Compound, Space group, Theory, Remark, D(E) averaged from about 0.2 eV below to about 0.2 eV above E_F [states/eV per atom]
rhombohedral In₅N₃P₂, "R3̄m, rhombohedral", AM05, doubtful, 0.236
trigonal Sc₃N₂ (scandium nitride), "P3̄m1, trigonal", LDA, -, 0.299